## SnSi5 (I-4m2), +3% biaxial strain in the (001) plane, other dimensions held
GFN1-xTB (tight binding) results
E_strain: 20.87 meV per atom
average of the two in-plane principal stresses (tension taken as positive): 4.342 GPa

## antifluorite Li2Se, +2% biaxial strain in the (111) plane, other dimensions held
MS2 results
E_strain: 4.106 meV per atom
average of the two in-plane principal stresses (tension taken as positive): 1.749 GPa

## Ge, +1.5% biaxial strain in the (001) plane
PW91 results
E_strain: 3.570 meV per atom
average of the two in-plane principal stresses (tension taken as positive): 1.594 GPa

## ZnSiN2 (R-3m), -2% biaxial strain in the (11-20) plane
PET-OMat-S (machine-learned potential) results
E_strain: 11.40 meV per atom
average of the two in-plane principal stresses (tension taken as positive): -11.24 GPa